| crystal | symmetry | system | theory | remark | result |
|---|---|---|---|---|---|
| Zr3RhAl3Sn2 | P-62m, hexagonal | - | r2SCAN+D3(BJ) | - | density of states within about 0.2 eV of the Fermi energy 0.791 states/eV per atom |
| HfAu6Ga | P4/mmm, tetragonal | - | LDA | doubtful: it includes the strain energy of another functional's geometry | formation energy from the elements -0.20 eV atom⁻¹ |
| cuprous chromite | Cmcm, orthorhombic | under 3 GPa pressure | PBEsol | - | lattice parameter a 2.934 Å; lattice parameter b 4.854 Å; c-axis lattice parameter 11.51 Å; crystallographic density Dx 5.981 g/cm3; average nearest-neighbour interatomic distance 1.861 Å; d_min(O–first shell) 1.829 Å |
| CaSc2ZrO6 | R3, rhombohedral | under 5 GPa pressure | HSE03 | - | theoretical smallest direct gap 5.985 eV |